{"compound": "W2Si3C5", "space_group": "Imm2", "system": "-3% uniaxial strain along [010]", "method": "mBEEF", "density of electronic states g(E) within roughly 0.2 eV on either side of the Fermi level [states/eV per atom]": 0.361}
{"compound": "Cd2Ni3Ir3", "space_group": "Pmmm", "method": "r²SCAN", "calculated bandgap energy [eV]": 0.00}